PBEsol predicts that monoclinic In₂ScTe₂S₂ (Cm, monoclinic) has a density of 5.431 g/cm³, a mean distance to the nearest neighbour of 2.707 Å, a lattice constant a of 13.31 Å, a lattice constant b of 3.919 Å, a lattice constant c of 7.026 Å and a β of the conventional cell of 97.64 °.
SevenNet-0+D3(BJ) (machine-learned potential) gives monoclinic GaIn₃Se₃S (Cm, monoclinic) a bulk modulus of 30 GPa.
HSE06 predicts that Ag5In (R32) (remark: without LO-TO splitting) has a highest zone-center phonon of 157 cm⁻¹.
LDA predicts that monoclinic LaPbO₂F (P2₁/m, monoclinic) (remark: doubtful: it includes the strain energy of another functional's geometry) has a formation energy of -3.01 eV per atom.
rVV10 predicts that Mn8SeTe7 (P3m1) (on the lattice of Zn8SeTe7) has a magnetic moment of 2.34 μB per atom.
AM05 gives monoclinic CuBaSi₂P₃ (P2₁/m, monoclinic) (remark: doubtful: the gap is so narrow that the bands may be inverted) a hole mass (harmonic mean over directions) of 0.619 m_e.
r2SCAN predicts that tetragonal YGeS (P4/nmm, tetragonal) has a density of states within about 0.2 eV of the Fermi level of 0.297 states/eV per atom, a Drude plasma energy (mean over directions) of 5.582 eV, a Drude plasma energy (in the basal plane) of 6.783 eV, a Drude plasma energy (along c) of 1.206 eV, a resistivity times mean free path, ρλ (mean over directions) of 16.77 10⁻¹⁶ Ω m² and a resistivity times mean free path, ρλ (in the basal plane) of 11.59 10⁻¹⁶ Ω m².
r2SCAN gives orthorhombic CdMg₂CaO₄ (Cmmm, orthorhombic) (+3% biaxial strain in the (001) plane, other dimensions held) a theoretical band gap of 2.61 eV.
PBEsol gives rhombohedral CdPbSe₂ (R3m, rhombohedral) a theoretical band gap of 0.81 eV.
r2SCAN gives rhombohedral ZnK₂Cs₂P₂ (R3̄m, rhombohedral) a lowest optical phonon at the zone centre (negative if imaginary) of 40.03 cm⁻¹.
PBEsol gives NaRhS2 (P-3m1) (+2% uniaxial strain along [11-20]) (remark: without LO-TO splitting) a highest zone-center phonon of 327 cm⁻¹.
PET-OMAD-S (machine-learned potential) predicts that Hf2TiAlC4 (Pmmm) has a formation energy of -0.51 eV per atom.
r2SCAN predicts that orthorhombic Al₂In₃P₄Sb (Imm2, orthorhombic) (-0.8% uniaxial strain along [100]) has a lowest optical phonon at the zone centre (negative if imaginary) of 45.40 cm⁻¹.
PBEsol predicts that BaAuZnIn (R3m) has a formation energy of -0.42 eV per atom.
r²SCAN+SOC predicts that monoclinic GeSi₄C (Cm, monoclinic) has a density of states within about 0.2 eV of the Fermi level of 0.048 states/eV per atom.
HSE06 gives trigonal GeSi₅C₅Sn (P3m1, trigonal) (at 20 GPa) a volume of 11.4 Å³ per atom.
HSE06 gives InP2O4Br (P4/mmm) (remark: doubtful) a theoretical smallest direct gap of 0.952 eV.
PBEsol gives tetragonal NbGaPb₂O₆ (I4/m, tetragonal) a formation energy of -1.91 eV per atom.
r2SCAN gives trigonal LaLiSe₂ (P3̄m1, trigonal) a hole mass (harmonic mean over directions) of 0.633 m_e.
r²SCAN+D3(BJ) predicts that rhombohedral ZnCd₂BeSe₄ (R3m, rhombohedral) has a hole mass (harmonic mean over directions) of 0.339 m_e.
rVV10 gives W4Se5Te3 (P3m1) a volume of 23.2 Å³ per atom.
Stillinger-Weber (force field) predicts that monoclinic ZnHg₂Cd₂Te₅ (Cm, monoclinic) has a shear modulus (Hill average) of 17.60 GPa, a Young's modulus (Hill average) of 46.65 GPa, a Poisson's ratio (Hill average) of 0.325, a longitudinal speed of sound in a polycrystal of 3.170 km/s, a transverse speed of sound in a polycrystal of 1.614 km/s and an elastic Debye temperature of 168.4 K.
PBEsol+U gives hexagonal CuLaO₂ (P6₃/mmc, hexagonal) a lowest optical phonon at the zone centre (negative if imaginary) of 31.64 cm⁻¹.
SevenNet-l3i5 (machine-learned potential) predicts that hexagonal SnPdLu (P6̄2m, hexagonal) has a volume of 21.1 Å³ per atom.
HSE06 gives orthorhombic Pd₅Mg (Cmmm, orthorhombic) (at 4.5 GPa) a lowest optical phonon at the zone centre (negative if imaginary) of 119.1 cm⁻¹.
HSE06 gives cubic Zn₂PdHf (F4̄3m, cubic) a formation energy of -0.48 eV per atom.
Experiment gives unstrained HgTe (sphalerite, F-43m) a thermal conductivity of 2 W/(m K) (300 K). PET-MAD-S 1.6 (machine-learned potential) gives cubic mercury telluride (HgTe) (F4̄3m, cubic) (-0.5% uniaxial strain along [110]) a mean lattice thermal conductivity at 300 K of 1.356 W/(m K) and a mean lattice thermal conductivity at 300 K with a single isotope of each element of 1.360 W/(m K).
r2SCAN gives monoclinic strontium orthosilicate (Sr₂SiO₄) (P2₁/m, monoclinic) (at 4 GPa) a volume of 14.0 Å³ per atom.
r²SCAN+rVV10 predicts that tetragonal PbZnP₂ (I4̄2d, tetragonal) has a volume of 23.6 Å³ per atom.
PBEsol predicts that tetragonal ScRbO₂ (I4̄2d, tetragonal) (at 3 GPa) has an enthalpy relative to the P63/mmc structure of 99.64 meV/atom.
HSE06 predicts that monoclinic YAcNa₂Te₄ (P2/m, monoclinic) (remark: doubtful) has an electron effective mass of 0.45 electron masses.
rSCAN gives hexagonal AlHf₄SiC₂ (P6̄m2, hexagonal) a volume of 16.0 Å³ per atom.